First-principles data

| Crystal | System | Method | Remark | Result |
|---|---|---|---|---|
| reaction H2O* → OH* + H* on Ru(0001) precovered with 1.3 hfac per nm² | 1.59 nm² cell, hfac: hexafluoroacetylacetonate | harmonic transition-state theory on r2SCAN+rVV10//rev-vdW-DF2 | the same calculation in rev-vdW-DF2 missed its lab check on clean surfaces' barriers; the barrier may be too high, as the path starts above the reactants' lowest state; any barrier to entering the layer is left out | log10 of the probability of reaction per impinging gas molecule at 300 °C, provided the layer does not block it -2.7 |
| reaction MoCp(CO)2(NO)* → MoCp(CO)2* + NO* on Mo(110) precovered with 6.8 O per nm² | 1.75 nm² of surface per periodic cell | harmonic transition-state theory on rev-vdW-DF2 | this method missed its lab check on clean surfaces' barriers; only an estimate, as no saddle converged; may be too fast, as any rise to the separated fragments isn't counted | log10 of the probability of reaction per impinging gas molecule at 300 °C, provided the layer does not block it 0.0 |
| dissociation of adsorbed RhCl3 into adsorbed RhCl2 and Cl on B-precovered Rh(111) (23.8 B atoms per nm²) | 1.01 nm² of surface per periodic cell | harmonic transition-state theory on RPBE//rev-vdW-DF2 | the layer has a lower arrangement that the search missed; the saddle has no imaginary mode on a rigid slab; the surface itself rearranges; counts from the reactant's rearranged layer; the saddle is mainly another motion than the bond's breaking; may be too fast, as any rise to the separated fragments isn't counted | log10 γ at 300 °C, γ = reaction probability per gas-surface collision 0.0 |